Simulation summary

crystal  symmetry  system  method  remark  result
sapphire (alumina)  -  complex formed by chlorine at the oxygen position and interstitial hydrogen, lowest-energy structure taken separately for each charge  DD-r2SCAN  not checked against measurements  relaxation volume of the defect with charge +2, electron chemical potential at the VBM 16.3 Å3; relaxation volume in charge state +2 with the Fermi level at the conduction band minimum 32.4 Å3; dΔE_f/dε for (001) in-plane biaxial strain (positive in tension), q = +2, ε_F = 0 at the VBM -181 meV/%; dE_f/dε for uniaxial stress ∥ [100] (ε > 0 in tension, q = +2, E_F = E_VBM, min. over orientations) -105 meV/%; upper limit over orientations of the formation energy vs. tensile strain slope, uniaxial stress along [100], charge +2, Fermi energy at the valence band edge -41 meV/%
silicon (Si)  Fd-3m  S substituting for Si at an extrinsic stacking fault (ESF) on (111), defect charge of 0  r2SCAN (VASP)  -  ΔV_rel at a site remote from the fault plane -1.2 Å3
magnesium oxide (MgO)  Fm-3m  yttrium at the magnesium position, lowest-energy structure taken separately for each charge  DD-r2SCAN  not checked against measurements  relaxation volume of the defect with charge +1, electron chemical potential at the VBM 12.7 Å3; relaxation volume in charge state +1 with the Fermi level at the conduction band minimum 23.1 Å3; dΔE_f/dε for (001) in-plane biaxial strain (positive in tension), q = +1, ε_F = 0 at the VBM -201 meV/%; formation energy change per unit tensile strain under [110] uniaxial stress, q = +1, E_F at the valence band maximum -94 meV/%
4H-silicon carbide  -  oxygen at the carbon position, lowest-energy structure taken separately for each charge  DFT (r2SCAN)  not checked against measurements  relaxation volume of the defect with charge +1, electron chemical potential at the VBM 1.4 Å3; relaxation volume in charge state +1 with the Fermi level at the conduction band minimum 1.8 Å3; dΔE_f/dε for (001) in-plane biaxial strain (positive in tension), q = +1, ε_F = 0 at the VBM -112 meV/%; dE_f/dε for uniaxial stress ∥ [100] (ε > 0 in tension, q = +1, E_F = E_VBM, min. over orientations) -78 meV/%; upper limit over orientations of the formation energy vs. tensile strain slope, uniaxial stress along [100], charge +1, Fermi energy at the valence band edge 21 meV/%
ordered Hf0.5Zr0.5O2  Pc  nitrogen at the oxygen position, ordered phase of the alloy, minimum-energy defect configuration at each q  hybrid DFT (HSE06)  not checked against measurements  relaxation volume of the defect with charge +1, electron chemical potential at the VBM 4.9 Å3; relaxation volume in charge state +1 with the Fermi level at the conduction band minimum 6.6 Å3; dΔE_f/dε for (001) in-plane biaxial strain (positive in tension), q = +1, ε_F = 0 at the VBM -53 meV/%; formation energy change per unit tensile strain under [100] uniaxial stress, q = +1, E_F at the valence band maximum 17 meV/%
wurtzite aluminum nitride  P6_3mc  complex formed by silicon at the aluminum position and silicon at the aluminum position, lowest-energy structure taken separately for each charge  DFT (r2SCAN)  the pair may not be bound; not checked against measurements  relaxation volume of the defect with charge +2, electron chemical potential at the VBM -5.8 Å3; relaxation volume in charge state +2 with the Fermi level at the conduction band minimum 7.7 Å3; dΔE_f/dε for (001) in-plane biaxial strain (positive in tension), q = +2, ε_F = 0 at the VBM 323 meV/%; dE_f/dε for uniaxial stress ∥ [100] (ε > 0 in tension, q = +2, E_F = E_VBM, min. over orientations) 115 meV/%; upper limit over orientations of the formation energy vs. tensile strain slope, uniaxial stress along [100], charge +2, Fermi energy at the valence band edge 116 meV/%
wurtzite gallium nitride  P6_3mc  magnesium at the gallium position, lowest-energy structure taken separately for each charge  hybrid DFT (HSE06)  not checked against measurements  V_rel (q = 0) 2.9 Å3
wurtzite zinc oxide  -  nitrogen at the oxygen position, lowest-energy structure taken separately for each charge  DD-r2SCAN  not checked against measurements  relaxation volume of the defect with charge -1, electron chemical potential at the VBM 0.7 Å3; relaxation volume in charge state -1 with the Fermi level at the conduction band minimum -1.8 Å3; dΔE_f/dε for (001) in-plane biaxial strain (positive in tension), q = -1, ε_F = 0 at the VBM 5 meV/%; formation energy change per unit tensile strain under [100] uniaxial stress, q = -1, E_F at the valence band maximum 1 meV/%
monoclinic hafnium oxide  -  complex formed by tungsten at the hafnium position and interstitial oxygen, lowest-energy structure taken separately for each charge  hybrid DFT (HSE06)  not checked against measurements  V_rel (q = 0) -4.5 Å3; formation energy sensitivity to equibiaxial tensile strain in the (001) plane for the defect with charge 0, ∂E_form/∂ε 142 meV/%; dE_f/dε (uniaxial stress ∥ [100], tensile ε > 0, q = 0) 104 meV/%
bixbyite indium oxide  -  complex formed by tungsten at the indium position and an indium-site vacancy, lowest-energy structure taken separately for each charge  DFT (r2SCAN)  not checked against measurements  V_rel (q = 0) -0.7 Å3; minimum dE_f/dε over defect orientations for biaxial tensile strain in the (001) plane, charge state 0 -32 meV/%; upper bound over defect orientations of the formation energy change per unit tensile biaxial strain in the (001) plane, defect charge 0 28 meV/%; strain derivative of the defect formation energy for uniaxial stress along [110] (tensile strain positive), charge state 0, minimum over defect orientations -17 meV/%; strain derivative of the defect formation energy for uniaxial stress along [110] (tensile strain positive), charge state 0, maximum over defect orientations 33 meV/%
hexagonal lanthanum oxide  P-3m1  germanium at the lanthanum position, lowest-energy structure taken separately for each charge  DFT (r2SCAN)  not checked against measurements  relaxation volume of the defect with charge +1, electron chemical potential at the VBM -0.1 Å3; relaxation volume in charge state +1 with the Fermi level at the conduction band minimum 0.2 Å3; dΔE_f/dε for (001) in-plane biaxial strain (positive in tension), q = +1, ε_F = 0 at the VBM 233 meV/%; formation energy change per unit tensile strain under [100] uniaxial stress, q = +1, E_F at the valence band maximum 45 meV/%
face-centered cubic iridium  -  manganese-vacancy complex, at the global minimum of its migration energy profile  RPBE  a rival form or path lies close; the same calculation in PBEsol missed its lab check  relaxation volume ΔV_rel -6.6 Å3
monoclinic zirconia  -  interstitial copper, at the global minimum of its migration energy profile  DFT (r2SCAN)  not checked against measurements  relaxation volume of the defect with charge +1, electron chemical potential at the VBM 5.8 Å3; relaxation volume in charge state +1 with the Fermi level at the conduction band minimum 6.0 Å3
alpha-titanium  -  interstitial hydrogen, at the global minimum of its migration energy profile  DFT (PBEsol)  a rival form or path lies close; this method missed its lab check  relaxation volume ΔV_rel 1.8 Å3